We ran r2SCAN+U on PbCoSiO4 (P2_1) and found that its modulus of rigidity is 27 GPa and its tensile modulus is 69 GPa. When SrNd3Te4 (P6_3mc) is calculated with DFT (r2SCAN), the modulus of rigidity is 27 GPa and the tensile modulus is 69 GPa. When TlLaSiO4 (P212121) is calculated with DFT (r2SCAN), the modulus of rigidity is 46 GPa and the tensile modulus is 119 GPa. We ran DFT (r2SCAN) on Li3MgGeP3 (Cm) and found that its modulus of rigidity is 34 GPa and its tensile modulus is 84 GPa. When Hg2In4O2S5Cl2 (Pm) is calculated with r2SCAN+rVV10, the modulus of rigidity is 13 GPa and the tensile modulus is 34 GPa. When AgGa2AsS2 (Pnnm) is calculated with DFT (r2SCAN), the modulus of rigidity is 23 GPa and the tensile modulus is 63 GPa. We ran DFT (r2SCAN) on Ge3O3N2 (Cmc2_1) and found that its modulus of rigidity is 100 GPa and its tensile modulus is 260 GPa. We ran r2SCAN+rVV10 on ZnCN2 (I-42d) and found that its modulus of rigidity is 23 GPa and its tensile modulus is 64 GPa. When Li2HfPt2Au (P4/mmm) is calculated with DFT (r2SCAN), the modulus of rigidity is 47.8 GPa and the tensile modulus is 127 GPa. When Zn(OH)2·H2O (P31c) is calculated with DFT (r2SCAN), the modulus of rigidity is 9 GPa and the tensile modulus is 25 GPa. When LiMgPt (Cmcm) is calculated with DFT (PBEsol), the modulus of rigidity is 30 GPa and the tensile modulus is 81 GPa. When Sc2PdSi3 (Fmmm) is calculated with DFT (r2SCAN), the modulus of rigidity is 62 GPa and the tensile modulus is 156 GPa. We ran DFT (r2SCAN) on Zr2TiB6 (P6/mmm) and found that its modulus of rigidity is 244 GPa and its tensile modulus is 551 GPa. When YbTe (P6_3/mmc) is calculated with DFT (r2SCAN), the modulus of rigidity is 29 GPa and the tensile modulus is 72 GPa. We ran r2SCAN+rVV10 on rocksalt SnAs (Fm-3m) and found that its modulus of rigidity is 44 GPa and its tensile modulus is 110 GPa. When Na2TiF6 (R3) is calculated with DFT (r2SCAN), the modulus of rigidity is 16 GPa and the tensile modulus is 40 GPa.